r2SCAN+rVV10//rev-vdW-DF2 run on reaction MoF₅(g) + 5/2 CH₃CH₂OH(g) → Mo(s) + 5/2 CH₃CHO(g) + 5 HF(g), per Mo atom deposited (remark: this method missed its lab check, putting depositions too far uphill) finished: electronic reaction energy = 3.42 eV, reaction free energy with each gas at 1 bar (200 °C) = 0.52 eV, reaction free energy with each gas at 1 bar (300 °C) = -0.02 eV, reaction free energy with each gas at 1 bar (400 °C) = -0.55 eV
rev-vdW-DF2 run on reaction RuH2(PF3)4(g) → Ru(s) + 4 PF3(g) + H2(g) (remark: this method missed its lab check, putting depositions too far uphill) finished: electronic reaction energy = 2.13 eV, reaction free energy with each gas at 1 bar (200 °C) = -1.04 eV, reaction free energy with each gas at 1 bar (300 °C) = -1.64 eV, reaction free energy with each gas at 1 bar (400 °C) = -2.23 eV
RPBE//rev-vdW-DF2 run on overall reaction Rh(CH₂CHCH₂)(CO)₂(g) + (1/4) O₂(g) → Rh(s) + (5/6) CH₃CHCH₂(g) + (5/2) CO(g) (remark: this method missed its lab check, putting depositions too far uphill) finished: electronic reaction energy = 0.43 eV, reaction free energy with each gas at 1 bar (200 °C) = -1.11 eV, reaction free energy with each gas at 1 bar (300 °C) = -1.40 eV, reaction free energy with each gas at 1 bar (400 °C) = -1.69 eV